## Ge(100)-(2×1), with one H on each dimer atom, tetrakis(dimethylamido)hafnium adsorbed, 1.28 nm² cell
r²SCAN+rVV10 results
closest Hf···H contact, Hf of the molecule to H of the surface: 3.11 Å